Calculated properties

* La2Rh2Ag (P2/m), -2.4% biaxial strain in the (001) plane: DFT-HSE06 electronic density of states near the Fermi level (within about 0.2 eV) 0.461 states/eV per atom